Simulation summary

Na2Hg2SnSb [No. 187]; r²SCAN; magnetic moment 0.00 μB/atom
NaSbBr2F2 [No. 15]; r²SCAN; magnetic moment 0.00 μB/atom
HBO2 [No. 7]; r²SCAN; magnetic moment 0.00 μB/atom
LuScAl2O6 [No. 26]; r²SCAN; magnetic moment 0.00 μB/atom